Calculated properties

* α-cristobalite SiO₂(101) surface with 4.9 single silanol groups/nm², reaction O-H* + SnMe4 → O-SnMe3* + CH4 (first ligand exchange), 1.63 nm² cell: r2SCAN+rVV10 final length of the Sn-O bond formed in the reaction 2.03 Å
* rutile SnO₂(110), hydroxylated with 4.7 terminal OH/nm² and 4.7 bridging OH/nm², reaction O-SnMe3* + H2O → O-SnMe2(OH)* + CH4 (co-reactant's ligand exchange; following O-H* + SnMe4 → O-SnMe3* + CH4; the grafted Sn is bonded to one O of the surface), 1.29 nm² cell: r2SCAN+rVV10 (remark: other bonds change too; sensitive to the slab's thickness) Sn–O distance for the bond formed in the reaction, in the product 1.99 Å, H–O distance for the bond formed in the reaction, in the product 1.04 Å